Computed values

tetragonal ScTiP [P4/nmm, tetragonal], (101) surface, 13.1 Å thick layer by rev-vdW-DF2 → work function 3.3 eV
orthorhombic TiNi2Cu [Pmmn, orthorhombic], titanium-site zirconium (ZrTi), substituted fraction x = 1/8 by r2SCAN meta-GGA → substitution energy E_sub 0.2 eV